r²SCAN+D3(BJ)-ATM run on Rh2AlB2 in I4/mmm, tetragonal finished: density of states within about 0.2 eV of the Fermi level = 0.329 states/eV per atom, Drude plasma energy (mean over directions) = 4.218 eV, Drude plasma energy (in the basal plane) = 4.763 eV, Drude plasma energy (along c) = 2.829 eV, resistivity times mean free path, ρλ (mean over directions) = 13.69 10⁻¹⁶ Ω m², resistivity times mean free path, ρλ (in the basal plane) = 10.67 10⁻¹⁶ Ω m²
HSE06 run on IrSn2 in Fm-3m finished: density of states within about 0.2 eV of the Fermi level = 0.353 states/eV per atom, mean Fermi velocity = 8.764 10⁵ m/s